Calculated properties

LAK on r²SCAN geometries gives an O atom (bonded to 1 In, 1 Ga and 1 Zn; 3.30 Å from the defect) at an O vacancy holding two H (charge +2; as one H on metal and a hydroxyl; the missing O was bonded to 1 In, 1 Ga and 2 Zn; nearest metals Ga at 1.8 Å, In at 2.1 Å, Zn at 2.4 Å, Zn at 2.5 Å and In at 3.5 Å) in amorphous InGaZnO4 (cooled at 270 K/ps) (remark: such values missed their lab check; a learned potential made the glass) a ¹⁷O NMR quadrupolar coupling parameter C_Q of 5.28 MHz.